DFT results

rev-vdW-DF2 run on pristine W(110), ordered monolayer of the carboxylic acid C11H5F17O2 (R-COOH → RCOO* + ½ H2, R = 1H,1H,2H,2H-perfluorodecyl), molecules packed at 2.83 per nm², 1 to a cell (remark: not checked against measurements) finished: average reaction energy per adsorbate (uncoated surface and gas as reference, negative = favourable) = -2.76 eV, reaction energy per unit area relative to the uncoated surface and gas-phase molecules (negative = favorable) = -7.8 eV/nm², bare-substrate work function = 5.08 eV
optB88-vdW on rev-vdW-DF2 geometries run on pristine Cu(111), ordered monolayer of the phosphonic acid C18H39O3P (R-PO(OH)2 → RPO3* + H2, R = octadecyl), molecules packed at 5.21 per nm², 2 to a cell (remark: not checked against measurements; includes a rearrangement of the surface) finished: average reaction energy per adsorbate (uncoated surface and gas as reference, negative = favourable) = -2.65 eV
r2SCAN+rVV10 on rev-vdW-DF2 geometries run on bare monoclinic HfO2(001), ordered monolayer of the thiol C11H24S (R-SH → RS* + H*, R = undecyl, H* on a surface anion), 2.53 molecules per nm², 2 per cell (remark: not checked against measurements; includes a rearrangement of the surface) finished: average reaction energy per adsorbate (uncoated surface and gas as reference, negative = favourable) = -2.66 eV
rev-vdW-DF2 run on pristine Ru(0001), ordered monolayer of the phosphonic acid C11H26NO3P (R-PO(OH)2 → RPO3H* + ½ H2, R = 11-aminoundecyl), molecules packed at 4.54 per nm², 2 to a cell (remark: not checked against measurements) finished: average reaction energy per adsorbate (uncoated surface and gas as reference, negative = favourable) = -3.06 eV, reaction energy per unit area relative to the uncoated surface and gas-phase molecules (negative = favorable) = -13.9 eV/nm², bare-substrate work function = 5.34 eV
optB88-vdW on rev-vdW-DF2 geometries run on adsorbate-free Cu2O(111), ordered monolayer of the phosphonic acid C11H25O4P (R-PO(OH)2 → RPO3H* + H*, R = 11-hydroxyundecyl, H* on a surface anion), molecules packed at 4.84 per nm², 3 to a cell (remark: not checked against measurements; a non-stoichiometric surface may be more stable; not every molecule is bonded to the surface; protons moved, so the layer isn't quite the equation's product; includes a rearrangement of the surface) finished: average reaction energy per adsorbate (uncoated surface and gas as reference, negative = favourable) = -3.42 eV
r2SCAN+rVV10 on rev-vdW-DF2 geometries run on pristine Mo(110), ordered monolayer of the thiol C11H24S (R-SH → RS* + ½ H2, R = undecyl), molecules packed at 3.58 per nm², 1 to a cell (remark: not checked against measurements) finished: average reaction energy per adsorbate (uncoated surface and gas as reference, negative = favourable) = -3.53 eV, bare-substrate work function = 4.76 eV
BEEF-vdW on rev-vdW-DF2 geometries run on α-Al2O3 (surface orientation (0001), no adsorbates), ordered monolayer of the thiol C12H26S (R-SH → RS* + H*, R = dodecyl, H* on a surface anion), molecules packed at 3.41 per nm², 2 to a cell (remark: not checked against measurements) finished: average reaction energy per adsorbate (uncoated surface and gas as reference, negative = favourable) = -2.01 eV
rev-vdW-DF2 run on bare anatase TiO2(101) slab, ordered monolayer of the carboxylic acid C7H6O2 (R-COOH → RCOO* + H*, R = phenyl, H* on a surface anion), molecules packed at 3.45 per nm², 2 to a cell (remark: not checked against measurements) finished: average reaction energy per adsorbate (uncoated surface and gas as reference, negative = favourable) = -1.55 eV, reaction energy per unit area relative to the uncoated surface and gas-phase molecules (negative = favorable) = -5.4 eV/nm²
optB88-vdW on rev-vdW-DF2 geometries run on WO3(001) (monoclinic, clean surface), ordered monolayer of the alcohol C12H26O (R-OH → RO* + H*, R = dodecyl, H* on a surface anion), molecules packed at 3.69 per nm², 2 to a cell (remark: not checked against measurements; protons moved, so the layer isn't quite the equation's product) finished: average reaction energy per adsorbate (uncoated surface and gas as reference, negative = favourable) = -2.66 eV
rev-vdW-DF2 run on pristine Co(0001), ordered monolayer of the thiol C2H6S (R-SH → RS* + ½ H2, R = ethyl), molecules packed at 4.76 per nm², 1 to a cell (remark: not checked against measurements) finished: average reaction energy per adsorbate (uncoated surface and gas as reference, negative = favourable) = -1.81 eV, reaction energy per unit area relative to the uncoated surface and gas-phase molecules (negative = favorable) = -8.6 eV/nm², bare-substrate work function = 5.23 eV
rev-vdW-DF2 run on adsorbate-free TiN(100), ordered monolayer of the carboxylic acid C7H6O2 (R-COOH → RCOO* + ½ H2, R = phenyl), molecules packed at 4.48 per nm², 2 to a cell (remark: not checked against measurements) finished: average reaction energy per adsorbate (uncoated surface and gas as reference, negative = favourable) = -2.59 eV, reaction energy per unit area relative to the uncoated surface and gas-phase molecules (negative = favorable) = -11.6 eV/nm², bare-substrate work function = 3.18 eV